Ta6Ru5Rh, (100)-oriented film, about 12 Å thick ({110} on the underlying tetragonal axes), with Mn for the outermost Ru / r2SCAN / net magnetic moment 0.42 μB/atom
(110) orthorhombic HfTiNbSi6 surface (Imm2), 9.1 Å film / r2SCAN+SOC / work function 3.87 eV
orthorhombic LaO3 (Cmcm) / r2SCAN / formation energy -2.28 eV/atom
BaAl2S2Se2 (Cccm), As substituting for S, 1 in 8 / r2SCAN+D4 / net spin moment of the cell 1 μB / largest spin moment on one atom 0.393 μB
monoclinic Sc4CoSb (C2/c), neutral Sc vacancy (VSc) (12-fold site), 24-atom cell, from the pure elements / HSE06 (remark: doubtful: it includes the strain energy of another functional's geometry) / formation energy 2.08 eV
orthorhombic Ag3PSe4 (Pmn2_1), Cr replacing Ag (CrAg) (site 2 of 2), 1 in 12 / r2SCAN+rVV10 / net spin moment of the cell 5 μB / largest spin moment on one atom 3.921 μB
(010) imiterite Ag2HgS2 surface, 7.9 Å film / PBEsol+D3(BJ) / electron affinity 4.29 eV
InGa7P7As (Cm), neutral P-on-Ga antisite (site 3 of 4), 32-atom cell, from the pure elements / r2SCAN+D4 / formation energy 3.04 eV